{"compound": "NaBiTiO4", "space_group": "P21/c", "method": "r2SCAN+rVV10", "V/N [A^3/atom]": 13.1}
{"compound": "monoclinic Gd2GeO5", "space_group": "P21/c, monoclinic", "method": "r²SCAN", "V/N [A^3/atom]": 13.7}
{"compound": "orthorhombic AlSi4C4N", "space_group": "Pmn21, orthorhombic", "method": "r²SCAN", "V/N [A^3/atom]": 10.4}
{"compound": "orthorhombic Cs3Li2CuTe3", "space_group": "Cmme, orthorhombic", "method": "HSE06+D3", "V/N [A^3/atom]": 31.0}
{"compound": "Rb2SrTaO3F3", "space_group": "R3m", "method": "r²SCAN", "V/N [A^3/atom]": 17.3}
{"compound": "CaHf4N6", "space_group": "C2", "method": "r²SCAN", "V/N [A^3/atom]": 13.1}
{"compound": "monoclinic ZnNb7S16", "space_group": "P2/c, monoclinic", "method": "r2SCAN+rVV10", "V/N [A^3/atom]": 19.8}
{"compound": "BaNi9Al10", "space_group": "P3m1", "method": "r²SCAN", "V/N [A^3/atom]": 14.2}